Computed values

formula  case  theory  remark  result
otherwise H-terminated 4H-SiC(0001) with bilayer steps  reaction SiH3* → SiH2* + H* (decomposition of an adsorbed fragment; the group's H moves to a surface C atom that is two bonds from its site) at two neighbouring atoms of a step's edge (C-SiH3 and bare C), surface supercell of 2.62 nm²  ωB97M-V//r2SCAN+rVV10  r2SCAN+rVV10 missed its lab check on barriers  activation energy E$_a$ 0.84 eV; reverse reaction barrier 1.59 eV
low-density amorphous InGaZnO$_4$ (5.24 g/cm³)  Zn atom (bonded to 4 O at 1.90 to 2.30 Å), quenched structure 6, no defects  LAK on r2SCAN geometries  such values missed their lab check; a learned potential made the glass  nuclear quadrupole coupling constant C_Q of ⁶⁷Zn 37.5 MHz